{"formula": "amorphous oxide of In and Zn in the atomic ratio 2:1", "case": "In atom (neighbours O at 2.10, 2.13, 2.14, 2.14 and 2.15 Å; nearest metal Zn at 3.07 Å; 4.04 Å from the defect) at an O vacancy with one H 2.6 Å away (charge 0; as H on metal; the missing O was bonded to 3 In and 1 Zn; the metals nearest to the vacant site are In at 1.8 Å, Zn at 1.9 Å, In at 2.2 Å, In at 2.7 Å and In at 3.4 Å)", "xc": "HSE06 on r²SCAN geometries", "remark": "not checked against measurements; a learned potential made the glass; the structure isn't a minimum in HSE06; it may ionize in a larger cell; this method's Ga and In couplings were 30 to 70% too small in two measured radicals; the isotropic part lacks core polarization; this form is never the stable one in HSE06", "¹¹⁵In isotropic hyperfine coupling constant [MHz]": 79.9, "¹¹⁵In hyperfine coupling tensor principal component (smallest in magnitude) [MHz]": 79.2, "intermediate-magnitude principal value of the ¹¹⁵In hyperfine tensor [MHz]": 79.4, "largest-magnitude principal value of the ¹¹⁵In hyperfine tensor [MHz]": 81.0}
{"formula": "a-InGaZnO (In:Ga:Zn = 1:4:1)", "case": "O atom (bonded to 2 Ga and 2 Zn; to 1 Ga and 2 Zn without the defect; 3.89 Å from the defect) at an O vacancy (charge +2; the missing O was bonded to 1 In, 1 Ga and 1 Zn; nearest metals Ga at 2.0 Å, Zn at 2.3 Å, In at 2.8 Å, Ga at 3.1 Å and Zn at 3.1 Å)", "xc": "DFT-r2SCAN", "remark": "such values missed their lab check; a learned potential made the glass; includes a lasting rearrangement of the glass", "¹⁷O quadrupole coupling constant (C_Q) [MHz]": -3.32, "quadrupolar asymmetry": 0.75}
{"formula": "zinc-blende GaP", "sg": "F-43m", "case": "Mg on Ga's site next to a vacancy of Ga, in its lowest form at each charge", "xc": "DFT-r2SCAN", "remark": "not checked against measurements", "relaxation volume in charge state -2 with the Fermi level at the valence band maximum [Å^3]": -13.1, "relaxation volume ΔV_rel of the -2 charge state, Fermi energy at the conduction band edge [Å^3]": -7.0, "minimum dE_f/dε over defect orientations for biaxial tensile strain in the (001) plane, q = -2, EF at the VBM [meV/%]": 18, "largest (most positive) strain derivative of the formation energy among defect orientations, (001) biaxial tension, charge state -2, Fermi level at the valence band maximum [meV/%]": 211, "strain derivative of the defect formation energy for uniaxial stress along [110] (tensile strain positive), charge state -2, EF at the VBM, minimum over defect orientations [meV/%]": -15, "max. dE_f/dε over orientations (uniaxial stress ∥ [110], tensile ε > 0, q = -2, EF = E_VBM) [meV/%]": 223}
{"formula": "diamond cubic elemental silicon", "case": "complex formed by Pt on a lattice site and Se on a lattice site (Pt(Si)–Se(Si)), M_tot = 0 μ_B at q = +2, M_tot = 1 μ_B at q = +1", "xc": "DFT-r2SCAN", "generalized coordinate change ΔQ, charge states +2/+1 [amu^½ Å]": 1.54, "maximum displacement of any atom between the q = +2 and q = +1 geometries [Å]": 0.09}
{"formula": "clean Pd(111)", "case": "ordered monolayer of the amine C10H6F17N (R-NH2 → RNH2*, R = 1H,1H,2H,2H-perfluorodecyl), 3.05 molecules/nm², 1 per cell", "xc": "rev-vdW-DF2", "remark": "not checked against measurements; r2SCAN+rVV10's magnetism here may be an artefact", "monolayer formation energy per molecule from the uncoated substrate and the vapor (negative values favorable) [eV]": -1.63, "SAM formation energy per area vs the unfunctionalized surface and gas-phase precursor (favorable when negative) [eV/nm²]": -5.0, "substrate workfunction (WF) before SAM deposition [eV]": 5.57}
{"formula": "ZrO₂ on SiO₂ (both amorphous)", "case": "Si atom (bonded to 4 O at 1.59 to 1.71 Å; 2.1 Å from the defect's centre; 1.6 Å into the amorphous SiO2 from the interface) at an O vacancy (charge +2; 0.3 Å into the amorphous ZrO2 from the interface) in a stack", "xc": "PBEsol ΔSCF on HSE06 geometries", "remark": "atoms' shifts narrowly missed their lab check; one small model of the interface; includes a wider rearrangement of the stack; atoms move off their sites; the frozen core made Si's shifts 12% too large in test molecules", "Si 2p BE shift (reference: mean peak position inside the amorphous SiO₂, defect absent) [eV]": 1.25, "initial-state Si 2p CLS vs. the mean line of the defect-free a-SiO₂ interior [eV]": 1.44, "ΔBE(Si 2p), final-state component, w.r.t. avg. BE inside defect-free a-SiO₂ [eV]": -0.19}
{"formula": "Si₂Cl₆* on Co/Si-terminated CoSi(100) with Si* preadsorbed at 13.7 nm⁻²", "case": "1.17 nm² of surface per periodic cell", "xc": "r²SCAN+rVV10//rev-vdW-DF2", "remark": "the same calculation in rev-vdW-DF2 missed its lab check on clean surfaces; the slab's lower magnetic state isn't used", "chemisorption or physisorption energy (negative if bound) [eV]": -0.62}
{"formula": "the reactant complex of the gas-phase protolysis Ti(CH3O)2Br2 + CH3OH → Ti(CH3O)3Br + HBr", "case": "singlet", "xc": "ωB97M-V//ωB97X-D3(BJ)", "remark": "not checked against measurements", "enthalpy change from the free reactants at 298 K [kJ/mol]": -55.3}
{"formula": "cubic boron nitride", "case": "complex formed by a vacant B site and an interstitial H atom (Va(B)–Hᵢ), charge -1, C1 but nearly C3v symmetry, local vibrational mode: the highest of 2, mainly a stretch of N-H", "xc": "DFT-r2SCAN", "vibrational frequency in the harmonic approximation [cm-1]": 3043, "harmonic vibrational frequency of the deuterated defect (H → D) [cm-1]": 2227, "harmonic vibrational frequency with one ¹⁴N atom 1.04 Å from the defect's H replaced by ¹⁵N [cm-1]": 3037}
{"formula": "MgSiO₃ (amorphous)", "case": "one Kr atom, at one cell's bottleneck, in a ring of 3 Mg, 6 Si and 9 O atoms, centred 1.11 Å from the nearest atom of the undisturbed glass, closest contact Kr to O 2.61 Å", "xc": "transition-state theory on r²SCAN+rVV10", "remark": "not checked against measurements; a learned potential made the glass; bonds of the glass change; a lower path may be missing; uncertain by an order of magnitude or more; a real film may be far more permeable", "common logarithm of that cell's permeation coefficient in mol/(m s Pa) for a dilute gas at 25 °C": -87.2, "common logarithm of that cell's permeation coefficient in mol/(m s Pa) for a dilute gas at 200 °C": -60.3, "common logarithm of that cell's permeation coefficient in mol/(m s Pa) for a dilute gas at 400 °C": -46.7, "common logarithm of that cell's permeation coefficient in mol/(m s Pa) for a dilute gas at 900 °C": -32.8}
{"formula": "ordered Hf₀.₅Zr₀.₅O₂", "sg": "Pc, monoclinic", "case": "complex formed by a N-on-O substitution and a W-on-Hf substitution (N(O)–W(Hf)), polar orthorhombic phase, Hf and Zr in alternate (001) planes, charge 0, spin 1/2, on the O site with 2 Hf and 1 Zr at a mean 2.11 Å, about C1 symmetry, nucleus: O with 1 W at 1.99 Å and 2 Zr at 2.06 to 2.20 Å, 1.99 Å from the atom with the most spin", "xc": "PBEsol on HSE06 geometries", "¹⁷O Fermi contact term [MHz]": 1.52, "¹⁷O anisotropic HFCC A_aniso (A∥ = A_iso + 2A_aniso) [MHz]": -5.44, "¹⁷O CQ [MHz]": -3.01, "∫(ρ↑ − ρ↓) dV over the atom's Voronoi cell [electrons]": 0.055}
{"formula": "AlN", "sg": "P63mc", "case": "ordered alloy with Y on 1 of 4 Al sites, wurtzite structure, neutral Al3YN4 cell of symmetry P3m1, Y fills whole (0001) planes, in tension along [0001], other stresses relaxed", "xc": "HSE06 on r²SCAN geometries", "remark": "the cell distorts with no load, and only one orientation of that was followed; a plane has slipped, so the cell is no longer wurtzite; on a coarse k-mesh that may miss the band edges", "bandgap between the highest occupied and lowest unoccupied states at the maximum of the r2SCAN stress–strain curve (zero if the guest species contributes free carriers) [eV]": 3.47}
{"formula": "NH₃(a) → NH₂(a) + H(a) on Ir(111) precovered with 1.9 hexafluoroacetylacetonato ligands/nm²", "case": "1.61 nm² cell, hfac: hexafluoroacetylacetonate", "xc": "RPBE//rev-vdW-DF2", "remark": "the clean surface's cell may differ in width", "change in transition-state energy from the clean surface, with both energies relative to the gas [eV]": 0.23}
{"formula": "Ti2AlN", "sg": "P63/mmc", "case": "Fe on Ti's site", "xc": "optB86b-vdW on r²SCAN geometries", "remark": "not checked against measurements", "dissolution energy of Fe with elemental bulk Fe and Ti as reference states [eV]": 2.40}
{"formula": "clean Pt(111)", "case": "Al atom (in AlCl2; bonded to 2 Cl, and to 2 Pt of the surface) of the adsorbed product of the step AlCl3 → AlCl2* + Cl*, surface coverage 0.94 nm⁻²", "xc": "RPBE ΔSCF on r²SCAN+rVV10 geometries", "remark": "not checked against measurements; the program warned about the relaxation's electronic state; the product may have lower forms", "XPS chemical shift of Al 2p3/2 vs. Al bonded to 3 Cl in AlCl₃(g) (adsorbate-free surface work function added) [eV]": -3.72}
{"formula": "wet-etch reaction in which aqueous OH⁻ breaks the Si-Si bond of silicon modeled as a Si(SiH₃)F₂-SiH₃ cluster", "case": "2 additional explicit water molecules, 1 M etchant, associative mechanism", "xc": "ωB97M-V/C-PCM//B3LYP-D4", "remark": "this method missed its lab check; no saddle was found, so a constrained structure stands in for it; in ωB97M-V/SMD it lies below a neighboring minimum, so is no barrier from that side", "free energy of the Si–O bond-forming transition state TS1 relative to the isolated reactants at 25 °C [kJ/mol]": 38.6}